ordered CsK₀.₅Rb₀.₅TeSe₂ [Cm, No. 8] by DFT (PBEsol) (remark: doubtful) => average electron effective mass 0.68 mₑ
VMnAl₂ [F-43m, No. 216] by r²SCAN+SOC => average electron effective mass 0.51 mₑ
Li2CuTaTe4 [P-42m] by DFT (PBEsol) (remark: doubtful) => average electron effective mass 0.83 mₑ
SrTiO₃ [R3m, No. 160] by r2SCAN meta-GGA => average electron effective mass 0.71 mₑ [observed: SrTiO3 (Pm-3m): electron mass = 1.3 m_e (density-of-states, degenerate n-type, Schottky barrier tunnelling)]
ordered In₀.₂₅Al₀.₇₅As₀.₇₅Sb₀.₂₅ [R3m, No. 160] by WC => average electron effective mass 0.07 mₑ
In2NbVO8 [I-4] by r2SCAN meta-GGA (remark: doubtful) => average electron effective mass 1.70 mₑ
CaO₄Cl₂ [Ccce, No. 68], free-standing 2D crystal, layer number N = 1 by DFT-LDA => average electron effective mass 0.83 mₑ
AuSnInSe3 [Cmcm] by r2SCAN meta-GGA (remark: doubtful) => average electron effective mass 0.27 mₑ
CaMgP₂Se₆ [R3, No. 146], free-standing 2D crystal, layer number N = 1 by rVV10 => average electron effective mass 0.49 mₑ
ordered CoSeBr₀.₇₅Cl₀.₂₅ [P1, No. 1] by r²SCAN+rVV10 (remark: doubtful) => average electron effective mass 0.62 mₑ
Ti₃Fe₂Ru₄Si₃ [Imm2, No. 44] by vdW-DF2 (remark: doubtful: the gap is so narrow that the bands may be inverted) => average electron effective mass 1.62 mₑ
TiRe2S3Se3 [Cm] by r²SCAN+rVV10 (remark: doubtful: the gap is so narrow that the bands may be inverted) => average electron effective mass 0.78 mₑ
Cd₂SnS₄ [I-4, No. 82] by DFT (PBEsol) => average electron effective mass 0.17 mₑ
In₅GaSe₃S₃ [Cm, No. 8], free-standing 2D crystal, layer number N = 1 by rev-vdW-DF2 => average electron effective mass 0.20 mₑ
MgHgZnTe₃ [Cm, No. 8] by DFT (PBEsol) => average electron effective mass 0.07 mₑ
SnAt₂ [P6₃mc, No. 186], free-standing 2D crystal, layer number N = 1 by rVV10 => average electron effective mass 0.19 mₑ
wolframite-type GaNbO₄ by LAK => average electron effective mass 1.12 mₑ
CsRbCdNiF₆ [F-43m, No. 216] by mBJ (remark: not the ground state; doubtful) => average electron effective mass 1.66 mₑ
BaPbSr₂Hf₂S₈ [Amm2, No. 38] by DFT (PBEsol) (remark: doubtful) => average electron effective mass 0.22 mₑ
ordered ZnTe₀.₅Se₀.₅ [Pmc2₁, No. 26] by WC => average electron effective mass 0.09 mₑ
Sn₃Se₂S₄ [P-1, No. 2], free-standing 2D crystal, 2-layer slab by DFT-LDA (remark: doubtful) => average electron effective mass 0.34 mₑ
chalcopyrite BeCN₂ by HSE06 hybrid DFT => average electron effective mass 0.37 mₑ
ordered Ba₀.₇₅Sr₀.₂₅Se₀.₂₅Te₀.₇₅ [Amm2, No. 38] by HSEsol (remark: doubtful) => average electron effective mass 0.37 mₑ
BaSn2Te3 [P-1] by DFT (PBEsol) (remark: doubtful) => average electron effective mass 0.16 mₑ